DFT results

compound & symmetry & theory & result \\
\hline
orthorhombic MoRu2Cu & Cmcm, #63 & r2SCAN & ρ 11.12 g/cm3; energy of cohesion 5.44 eV per atom; density of states at the Fermi level 0.75 per eV per atom \\
monoclinic VB2O4 & P21/c, #14 & r2SCAN+U & E_f -2.49 eV per atom \\
hexagonal Y4Mn3Al5 & P-6m2, #187 & r2SCAN & largest atomic magnetic moment 3.80 Bohr magnetons; magnetic polarization J 0.00 T; absolute DOS spin polarization at EF 0.00 %; FM stabilisation energy against the most favourable competing order -131 meV per magnetic atom \\
BaMgCo2N2 & P42/mcm & r2SCAN & ρ 5.46 g/cm3; energy of cohesion 4.11 eV per atom \\